Simulation summary

| Compound | Symmetry | System | Functional | Remark | Result |
|---|---|---|---|---|---|
| Mg₃Cd₃S₅Se | Pm, no. 6 | - | HSE06 | - | calculated maximum gap around the Fermi energy 2.555 eV; calculated HOMO-LUMO energy gap ΔEHL 2.555 eV |
| SrCaMnSe₃ | Cmcm, no. 63 | Cl substitutional on Se (Cl_Se) (6-fold site), 1 in every 18 substituted | r²SCAN | not the ground state | unit-cell parameter a 4.184 Å; length of lattice vector b 13.76 Å; unit-cell parameter c 11.09 Å; avg. dopant–NN distance (2 neighbors) 2.667 Å; change in cell volume per atom -1.003 % |
| Mg3Y3PtCuAl | P3 | neutral Al-on-Mg antisite, 27-atom cell | TASK | - | electronic density of states near the Fermi level (within about 0.4 eV) 0.549 states/eV per atom |
| Rb₂CdF₄ | I4/mmm, no. 139 | (001) surface, slab thickness = 13.8 Å | sX-LDA | - | IP 7.81 eV |
| Cs₃Au₂I | P4/mmm, no. 123 | Zn substitutional on Au (Zn_Au), 25% Zn doping | PBEsol | doubtful | net spin magnetization integrated over the cell 0.154 Bohr magnetons; largest local spin magnetic moment μ_spin 0.009 Bohr magnetons |
| CdCl2-type cobalt chloride | - | 2D sheet, 3 layers thick | PBEsol+DMFT | - | largest paramagnetic-state d-shell local moment at long times 2.875 Bohr magnetons; max. instantaneous d moment 2.897 Bohr magnetons |
| Cr₂TeO₆ | P4₂/mnm, no. 136 | - | HSE03 | - | net magnetic moment μ 0.67 μ_B/atom |
| α-chromium | - | - | LDA | - | electronic density of states near the Fermi level (within about 0.4 eV) 0.774 states/eV per atom |
| Co₂PdNi | P3m1, no. 156 | Cu substitutional on Pd (Cu_Pd) (next to 3 Co and 9 Pd), 12.5% Cu doping | r²SCAN | doubtful: the average over energy may be far from the value at the Fermi level itself, and can even change the other way | electronic density of states near the Fermi level (within about 0.4 eV) 0.893 states/eV per atom |
| BaRuRhP₂ | I-4m2, no. 119 | (100) surface, slab thickness = 5.9 Å | PBEsol | - | E_surf 1.55 J m⁻² |
| Na4BeAlSi4O12Cl | I-4 | neutral Si interstitial, 46-atom cell | SCAN0 | - | calculated HOMO-LUMO energy gap ΔEHL 3.705 eV; net spin magnetization integrated over the cell 2 Bohr magnetons; largest local spin magnetic moment μ_spin 0.524 Bohr magnetons |
| Al₃PAs₂ | Pm, no. 6 | C substitutional on P (C_P) (site 1 of 2), 1 in every 8 substituted | HSE06 | doubtful: it includes the strain energy of another functional's geometry | substitution energy E_sub 3.08 eV |
| Cs3PtH5 | P4/mbm | - | DD-r2SCANH | - | calculated maximum gap around the Fermi energy 4.200 eV; calculated HOMO-LUMO energy gap ΔEHL 4.200 eV |
| Sc₂RuNi | P4/mmm, no. 123 | Cu substitutional on Ni (Cu_Ni), 1 in every 8 substituted | N12 | - | electronic density of states near the Fermi level (within about 0.4 eV) 0.482 states/eV per atom |
| ZrCuSiAs-type LaZnAsO | P4/nmm, no. 129 | Cu substitutional on Zn (Cu_Zn), 1 in every 8 substituted | r2SCAN+D3(BJ)+SOC | - | substitution energy E_sub 0.63 eV |
| W2IrCo | P4/mmm | - | optB88-vdW | - | electronic density of states near the Fermi level (within about 0.4 eV) 0.607 states/eV per atom |